a-SiO$_{2}$ with 4.1 surface OH sites per nm², band of the rock of CH3 bonded to C (mixed with the O-C stretch of CH3 bonded to O; C-C stretch of CH2 bonded to C and Si; the higher in wavenumber of 2 such; one mode per cell) at the reacting site after the step O-H* + Si(nPr)(OMe)3 → O-Si(nPr)(OMe)2* + MeOH, cell area 1.5 nm² | rev-vdW-DF2 (remark: such values missed their lab check in r2SCAN+rVV10; one small patch, and a learned potential made the glass; the product may have lower forms) | band position (harmonic approximation) 1053 1/cm
diamond cubic Si, fluorine interstitial adjacent to an oxygen interstitial, charge +1, C1 but nearly Cs symmetry, local vibrational mode: the 3rd highest of 3, mainly a stretch of Si-F | DFT (r2SCAN) | harmonic wavenumber ν̃ 606 1/cm | harmonic wavenumber for a supercell of 64 lattice sites with single-k-point sampling 602 1/cm | ω$_{harm}$ (²⁸Si → ³⁰Si at one Si 1.61 Å from defect O) 601 1/cm